At the r2SCAN with HSE06 band edges level, S on F's site in BaAgSF in P4/nmm (in the growth that favours it most) shows a formation energy at the VBM for charge state 0 of 2.31 eV.
According to r2SCAN with HSE06 band edges, chlorine incorporated on the oxygen sublattice in Ag2O3 in #43 (8a position, fractional coordinates 0, 0, 0.09, equilibrated with the crystal's decomposition phases) (remark: further charges may be stable) has a formation energy at the VBM for charge state +1 of 0.14 eV.
According to r2SCAN+rVV10 with HSE06 band edges, magnesium incorporated on the copper sublattice in CuC2N3 in #63 (reservoirs: phases into which the host would decompose) has a formation energy at the VBM for charge state +1 of -0.77 eV.
At the r2SCAN with HSE06 band edges level, magnesium incorporated on the gallium sublattice in Sr2LaGaO5 in #69 (growth conditions giving the lowest defect formation energy) shows a formation energy at the VBM for charge state 0 of 1.63 eV.